HSE run on Ni4Si (110) surface (space group I4/m), 15.3 Å film finished: computed E_gap = 0.00 eV
HSE run on TaWMo, (100)-oriented film, about 13 Å thick finished: computed E_gap = 0.00 eV
HSE run on Bi2O3 (bismuth(III) oxide) (space group Pbcn), (010)-oriented surface, 7.8 Å film finished: computed E_gap = 3.65 eV; vs measured: bulk Bi2O3 (α): band gap 2.85 eV (indirect)
OFR2 run on CrCo2 (space group Cmcm) finished: computed E_gap = 0.00 eV